{"compound": "wurtzite gallium mononitride", "system": "Mn–vacancy defect pair (Mn_Ga–V_Ga), charge +2, spin 5/2, about Cs symmetry, nucleus: Ga with 4 N at 1.93 to 1.95 Å, 6.11 Å from the atom with the most spin, mean of 2 alike", "method": "DFT-HSE06", "remark": "a state with opposed spins is lower; the ground state is unsure", "e²qQ/h for ⁶⁹Ga [MHz]": 12.1, "asymmetry parameter η": 0.08, "N↑ − N↓ in the atom's Voronoi cell [electrons]": -0.004, "local s-channel spin population (PAW-sphere projection) [electrons]": -0.006, "N_p↑ − N_p↓ in the atom's PAW sphere [electrons]": -0.011, "d-projected spin magnetization within the atom's PAW sphere [electrons]": 0.009}